DFT results

We ran HSEsol on HfSnS4 (hafnium tin sulfide) [P3m1] and found that its calculated widest gap near the Fermi level is 1.772 eV and its calculated gap between filled and empty levels is 1.772 eV.